Computed values

LDA gives ZnHgSe2 [P-6m2] (remark: doubtful) a DOS within ~0.2 eV of EF of 0.282 states/eV per atom.

PBE predicts that ordered Ta₀.₂₅Nb₀.₇₅P [R-3m, No. 166] has a DOS within ~0.2 eV of EF of 0.746 states/eV per atom.